Calculated properties

We ran PBEsol at r2SCAN's lattice on the (Clᵢ + C_Si) complex in Si (charge +1, C1 symmetry, local vibrational mode: the 2nd highest of 3, mainly a stretch of Si-C) and found that its ω_harm (64-site cell, 1 k-point) is 607 cm^-1.

When the band of the Si-O stretch of OH bonded to Si (mixed with the torsion of OH bonded to Si; motion of the slab's own bonds; 2 modes per cell) at the reacting site after the step O-H* + Hf(NEtMe)4 → O-Hf(NEtMe)3* + HNEtMe on hydroxylated α-cristobalite SiO₂(101) (single silanols, 4.9 OH/nm²) (A_cell = 1.6 nm²) is calculated with r2SCAN+rVV10 (remark: such values missed their lab check in r2SCAN+rVV10; the product may have lower forms), the ω_harm (intensity-weighted mean) is 977 cm^-1 and the harmonic frequency ω of the deuterated analog (D for H) is 893 cm^-1.